Within DD-RSH-CAM, Cd substituting for Mg (Cd_Mg) in ordered Mg0.125Zn0.875Se (space group No. 216) (alloy with an ordered atomic arrangement) is found to have an only stable charge state of 0.00 e.

Within HSE06 hybrid DFT, Er substituting for Sb (Er_Sb) in tellurantimony (Sb2Te3) (remark: this method missed its lab check) is found to have an only stable charge state of 0.00 e.

Within r2SCAN+rVV10 with HSE06 band edges, Te substituting for S (Te_S) in rocksalt PbS (remark: this method missed its lab check) is found to have an only stable charge state of 0.00 e.

Within HSE06 hybrid DFT, Rh substituting for As (Rh_As) in alpha-As2Te3 (space group No. 12) (Wyckoff position 4i, 6-fold coordinated by Te, average bond length 2.87 Å) (remark: a further charge may be stable; this method missed its lab check) is found to have an only stable charge state of 0.00 e.

An erbium dopant on an indium site in ordered In₀.₇₅Al₀.₂₅As (space group P4̄3m) (alloy with an ordered atomic arrangement) was studied in r2SCAN+rVV10 with HSE06 band edges, where its only stable charge state equals 0.00 e.

Within DD-RSH-CAM, Sr on Pb's site in tetragonal PbTiO3 (space group P4mm) is found to have an only stable charge state of 0.00 e.

Within DD-RSH-CAM, Ca substituting for Ge (Ca_Ge) in ordered GeSe0.25S0.75 (space group No. 2) (alloy with ordered site occupancy, 2i crystallographic site with 3 adjacent sulfur atoms, 2.44 Å away on average) is found to have an only stable charge state of 0.00 e.

Within r2SCAN with HSE06 band edges, Bi substituting for As (Bi_As) in luzonite Ga0.75Al0.25As (space group No. 215) (alloy with an ordered atomic arrangement) is found to have an only stable charge state of 0.00 e.

Te substituting for Se (Te_Se) in gamma-InSe (Wyckoff 3a site, 3-fold coordinated by In, mean neighbour distance 2.65 Å) was studied in DD-RSH-CAM, where its only stable charge state equals 0.00 e.

Within DD-RSH-CAM, Y substituting for In (Y_In) in ordered In0.5Al0.5P (space group No. 115) is found to have an only stable charge state of 0.00 e.

Within DD-RSH-CAM, Cd substituting for Zn (Cd_Zn) in zincblende ZnS (space group No. 216) is found to have an only stable charge state of 0.00 e.

intralayer Co interstitial in free-standing monolayer 1T-HfS2 was studied in HSE06 hybrid DFT (remark: a further charge may be stable), where its only stable charge state equals 0.00 e.

Br on O's site in Pb2ZrTiO6 (space group R3m) (on the 9b site with 1 Ti + 1 Zr neighbours at a mean 2.05 Å) was studied in r2SCAN with HSE06 band edges (remark: a further charge may be stable; this method missed its lab check), where its only stable charge state equals 1 e.

Within HSE06 hybrid DFT, Sc substituting for Y (Sc_Y) in bixbyite Y2O3 (Wyckoff 8a site, 6-fold coordinated by O, mean neighbour distance 2.28 Å) (remark: a further charge may be stable) is found to have an only stable charge state of 0.00 e.

Within HSE06 hybrid DFT, Mn substituting for Zn (Mn_Zn) in ZnSe (remark: this method missed its lab check) is found to have an only stable charge state of 0.00 e.